DFT results

formula  case  functional  remark  Hirshfeld charge on Mg [e]  Hirshfeld charge of the ethylcyclopentadienyl group [e]  net charge on the amido ligand from Hirshfeld population analysis [e]  Hirshfeld spin population on the Mg atom  Hirshfeld spin population of the C5H4Et ligand  Hirshfeld-integrated spin density on the amide (NH2) ligand
gaseous Mg(EtCp)(NH2)⁻  doublet, anion of: amido(ethylcyclopentadienyl)magnesium  ωB97X-D3(BJ)  the ion is at best metastable  0.06  -0.61  -0.45  0.75  0.17  0.08